Ti₃AlC(001)/a-HfO₂/Ti₃AlC(001) stack, Hf atom (bonded to 5 O at 2.05 to 2.26 Å, 1 Al at 3.07 Å and 1 Ti at 3.16 Å; 2.1 Å into the amorphous HfO2 from the electrode's outer plane) in a stack by PBEsol ΔSCF on r2SCAN geometries (remark: atoms' shifts narrowly missed their lab check; one small model of the interface; the stack's own moments are left out; a final state screened by an electron from the metal, up to 1 eV under the poorly screened one; the oxide's binding energies are probably too high) => Hf 4f chemical shift with respect to HfF₄ vapour (solid's binding energy from the Fermi level, vapour's from the vacuum level) -9.64 eV
the gas-phase ligand exchange SiF4 + Si2H6 → SiHF3 + SiH3SiH2F by transition-state theory with Eckart tunneling on ωB97M-V//ωB97X-D3(BJ) (remark: not checked against measurements) => log10 of the fraction of collisions leading to reaction at 100 °C (high-pressure limit) -27.8, log10 of the fraction of collisions leading to reaction at 200 °C (high-pressure limit) -22.8, log10 of the fraction of collisions leading to reaction at 300 °C (high-pressure limit) -19.6, log10 of the fraction of collisions leading to reaction at 400 °C (high-pressure limit) -17.3
diniobium nitride (Nb₂N) (P3̄1m), bound H–vacancy pair, with the vacancy on the Nb site,, hydrogen with 3 Nb and 1 N in its coordination shell by PBEsol on rescaled r2SCAN geometries (remark: not checked against measurements) => binding energy Eb between the vacancy and the H interstitial (zero-point vibrations omitted, positive if binding is favourable) 0.32 eV, zero-point-corrected vacancy binding energy E_bind of interstitial H (ZPE from r2SCAN, positive when binding is favorable) 0.27 eV
Ni vacancy on Ni/Si-terminated fluorite NiSi2(331), unreconstructed surface, lowest-energy termination by RPBE + transition-state theory with r2SCAN vibrations (remark: the same calculation in r2SCAN missed its lab check on pure metals' adatoms; its lowest form is Si vacancy plus Si on Ni's site; a lower path may exist; this ideal face wouldn't be stable in equilibrium) => decimal logarithm of the defect diffusivity in cm²/s for surface migration along [1̄10] at 300 °C -13.0
gas-phase dissociation Rh(acac)2 → Rh(acac) + acac, acac: acetylacetonato by PBE0-D3(BJ)//ωB97X-D3(BJ) (remark: not checked against measurements; a ground state's spin is unsure) => dissociation energy at 0 K 4.03 eV
aqueous cleavage of the B-O bond of B(OH)2-OSi(OH)3 (a cluster model of borosilicate glass) by HF with acetic acid, extra explicit H2O: 3, etchant: 1 mol/L, preassociated, mechanism: associative by r2SCAN-D4/SMD//B3LYP-D4 (remark: this method missed its lab check) => Gibbs free energy change at 25 °C on going from the separated reactants to transition state 4 (breaking of the B-O bond) 30.4 kJ mol⁻¹, relative free energy of the product complex (PC) at 25 °C, with the sum of the isolated reactants set to zero 12.8 kJ mol⁻¹
Nb₅Pt₃O (P6₃/mcm), crystal structure from r2SCAN by LAK + Boltzmann transport with a constant mean free path (remark: the same calculation in r2SCAN missed its lab check; the mean Hall coefficient's sign depends on the scattering that is assumed; may not be converged; so anisotropic that a polycrystal's value can lie far from the mean) => weak-field ordinary Hall coefficient at 295 K with the magnetic field along the a axis 3.98 ×10⁻¹⁰ m³/C, RH (ordinary, B → 0, B ∥ c, T = 295 K, negative if electron-like) 6.88 ×10⁻¹⁰ m³/C, direction-averaged ordinary low-field Hall coefficient RH at 295 K (negative for electrons) 4.95 ×10⁻¹⁰ m³/C
aqueous [Zn(SO₄)₂(H₂O)₄]²⁻ ion, octahedral, singlet, ligand bound by 2 sulfuryl O; ligand, in any protonation state: sulfate by ωB97M-V/SMD//B3LYP-D4 with no outer waters => Wiberg bond order from Zn to the ligand's sulfuryl O 0.13, lowest Zn–OH2 Wiberg bond index 0.10, Zn–H₂O Wiberg bond order (highest value) 0.11
gas-phase reaction Si(CH3)3(OCH(CH2N(CH3)2)(CH3)) → CH3CHCHN(CH3)CH3 + Si(CH3)3(OH) by r2SCAN+rVV10//PBE0-D3(BJ) (remark: the same calculation in ωB97M-V missed its lab check on main-group barriers) => ΔH‡(298 K), single step 239.0 kJ mol⁻¹
CH₃C(O)NCH(ads) on Ru(101̄5) by RPBE//rev-vdW-DF2 (remark: the same calculation in rev-vdW-DF2 missed its lab check) => formation energy (gas-phase reference states: CH₄, NH₃, H₂O, H₂) 3.95 eV
transition state of the gas-phase silylation Ir(acac)(cod) + SiH4 → Ir(SiH3)(cod) + Hacac, singlet path, step 2 of 2; Hacac: acetylacetone (enol), acac: acetylacetonate, cod: 1,5-cyclooctadiene by ωB97X-D3(BJ) => length of the Ir–O bond that is cleaved in the reaction 2.02 Å, Mayer bond order for the iridium–oxygen bond that undergoes cleavage in the reaction 0.58, length of the H–Si bond that is cleaved in the reaction 2.56 Å, Mayer bond order for the hydrogen–silicon bond that undergoes cleavage in the reaction 0.06, r_Ir–Si (bond formed during the reaction) 2.35 Å, Mayer bond order (MBO) of the Ir–Si bond created during the reaction 0.96
the reaction CH2NH2* → CHNH2* + H* on Mo/N-terminated β-Mo2N(001) by rev-vdW-DF2 (remark: not checked against measurements; the program warned about an electronic state) => reaction energy at infinite separation of the adsorbed species 0.07 eV